crystal, space group, system, method, remark, substitution energy E_sub [eV]
kotulskite (palladium monotelluride), -, "tantalum-on-palladium substitution (Ta_Pd), site fraction 1/16", PET-OMat-S (machine-learned potential), -, 0.8
LiCo6Ge6, P-31m, "Ga substituting for Ge (site 3 of 3), 1 in 18", SevenNet-0 (machine-learned potential), -, 0.0
hexagonal molybdenum ditelluride, -, "arsenic-on-molybdenum substitution (As_Mo), site fraction 1/8", LDA, doubtful: it includes the strain energy of another functional's geometry, 2.8
Ag2CO3, P-6, "Al substituting for C (site 1 of 3), 1 in 6", r2SCAN, doubtful, -1.5
rock-salt strontium oxide, #225, "vanadium-on-strontium substitution, site fraction 1/16", r2SCAN, doubtful: it includes the strain energy of another functional's geometry, 2.8
Al6As5Sb, #115, "germanium-on-arsenic substitution (Ge_As) (site 3 of 3), site fraction 1/20", r2SCAN, -, 2.1
Ge3Na2P3, #2, "barium-on-sodium substitution (Ba_Na) (12-fold site), site fraction 1/8", LDA, doubtful: it includes the strain energy of another functional's geometry, -0.6
InTeZr, #129, "iodine-on-tellurium substitution (I_Te), site fraction 1/8", r2SCAN, -, 0.4
TiCu6GeSe8, I-4m2, "I substituting for Se (next to 3 Cu and 1 Ti), 1 in 16", PET-OMAD-S (machine-learned potential), -, -0.4
Rb2LiAlH6, Fm-3m, "Cs substituting for Rb, 1 in 8", HSE06, -, 0.2
Co2Hf5Sb, #69, "scandium-on-hafnium substitution (Sc_Hf) (3-fold site), site fraction 1/20", HSE06, doubtful: it includes the strain energy of another functional's geometry, -0.1
NTaTi3, #221, "carbon-on-nitrogen substitution (C_N), site fraction 1/8", r2SCAN-L, doubtful: it includes the strain energy of another functional's geometry, 2.3